Calculated properties

| compound | case | theory | remark | ΔE_B(Ti 2p3/2) relative to the substrate line [eV] | initial-state contribution to the substrate-referenced titanium 2p3/2 binding-energy shift [eV] | relaxation contribution to the Ti 2p3/2 chemical shift with respect to the substrate peak [eV] |
|---|---|---|---|---|---|---|
| clean TiN(100) surface | surface Ti atom (bonded to 5 N, and to O of the adsorbate; 0.2 Å above the adsorbate-free surface's top heavy atom) beside intact adsorbed HCHO, θ = 0.86 nm⁻² | r2SCAN ΔSCF on r2SCAN+rVV10 geometries | its lab check passed, but had no case like this | 0.76 | 0.56 | 0.20 |